{"compound": "TeAsI", "space_group": "No. 12", "system": "substitutional selenium impurity at the arsenic site (Se(As)), 1-in-12 replacement", "method": "r2SCAN+D3(BJ)", "cell length a [Å]": 13.80, "b-axis length [Å]": 4.106, "lattice parameter c [Å]": 9.001, "⟨d_NN⟩ (dopant site, 5-fold coordination) [Å]": 2.926, "ΔV/V (per-atom volumes) [%]": -0.297}
{"compound": "GaLaTeSe", "space_group": "No. 6", "method": "PET-MAD-S 1.6+D3(BJ) (machine-learned potential)", "compression modulus [GPa]": 53}
{"compound": "PdTa2", "space_group": "No. 129", "system": "(001)-oriented surface, 9.3 Å thick film", "method": "rVV10", "specific surface energy [J m-2]": 3.44}
{"compound": "Nb5Se2", "space_group": "No. 139", "system": "sheet, 1-layer-thick film", "method": "r2SCAN+D3(BJ)", "formation energy per atom [eV/atom]": -0.45}
{"compound": "KAu2PSe4", "space_group": "I222", "method": "TASK", "onset energy of strong light absorption (abs. coeff. 10/μm) [eV]": 3.171, "optical reflectivity at a wavelength of 589 nm [%]": 19.05, "optical constant n at 589 nm": 2.549, "extinction coefficient at 589 nm": 0.020, "optical constant n at 193 nm": 1.782, "extinction coefficient at 193 nm": 1.034}
{"compound": "Au2Pt", "space_group": "No. 164", "system": "(11-20)-oriented surface, 4.3 Å thick film", "method": "DFT-r2SCAN", "mean nearest-neighbour distance [Å]": 2.748, "film thickness measured between the outermost atomic centers [Å]": 2.846, "smallest interatomic separation [Å]": 2.512}
{"compound": "NbTaK2O6", "space_group": "No. 8", "system": "substitutional molybdenum impurity at the tantalum site (Mo(Ta)), 1-in-4 replacement", "method": "DFT-HSE06", "remark": "doubtful: it includes the strain energy of another functional's geometry", "substitution energy [eV]": 4.53}
{"compound": "SnFeMn2", "space_group": "No. 216", "system": "(110)-oriented surface, 8.4 Å thick film", "method": "r2SCAN+rVV10", "specific surface energy [J m-2]": 1.10}
{"compound": "Zr3HfN2", "space_group": "No. 38", "system": "(010)-oriented surface, 7.6 Å thick film", "method": "HSEsol", "computed bandgap [eV]": 0.00}
{"compound": "Mo2P3", "space_group": "No. 187", "system": "substitutional selenium impurity at the phosphorus site (Se(P)) (6-fold site), 1-in-21 replacement", "method": "DFT-r2SCAN", "electronic DOS in a window of about ±0.4 eV centered on the Fermi energy [states/eV per atom]": 0.261}
{"compound": "Zr3Pd2Al", "space_group": "P4/mmm", "method": "v2-sregTM", "electronic DOS in a window of about ±0.2 eV centered on the Fermi energy [states/eV per atom]": 0.844}
{"compound": "Al6ZnMgEu2", "space_group": "No. 21", "method": "PET-OMat-S (machine-learned potential)", "atomic volume [Å3/atom]": 21.7}
{"compound": "Al2Ga3ScN6", "space_group": "No. 146", "system": "substitutional phosphorus impurity at the nitrogen site (P(N)) (site 2 of 4), 1-in-24 replacement", "method": "DFT-r2SCAN", "cell length a [Å]": 5.635, "lattice parameter c [Å]": 15.41, "⟨d_NN⟩ (dopant site, 4-fold coordination) [Å]": 2.266, "ΔV/V (per-atom volumes) [%]": 2.648}
{"compound": "Zn2Hg2MgSe5", "space_group": "No. 119", "system": "(100)-oriented surface, 6.2 Å thick film", "method": "DFT-PBEsol", "conduction band minimum below the vacuum level [eV]": 4.22}
{"compound": "GaPd2Mg", "space_group": "No. 123", "method": "DFT-r2SCAN", "electronic DOS in a window of about ±0.4 eV centered on the Fermi energy [states/eV per atom]": 0.388}
{"compound": "Ni3PtFe3Co", "space_group": "No. 8", "method": "HISS", "electronic DOS in a window of about ±0.4 eV centered on the Fermi energy [states/eV per atom]": 0.269, "spin polarization around the Fermi energy [%]": -31.52, "largest atomic spin magnetic moment [μ_B]": 3.371}